Substitutional Ca on the Ga site in GaN (charge 0, spin 1/2, about Cs symmetry, nucleus: Ga with 4 N at 1.92 to 1.98 Å, 1.98 Å from the atom with the most spin) was studied in PBEsol on HSE06 geometries (remark: the isotropic part lacks core polarization), where its Fermi contact term for ⁶⁹Ga equals -52.5 MHz and its ⁶⁹Ga anisotropic hyperfine parameter b (A∥ = a + 2b) equals -1.94 MHz.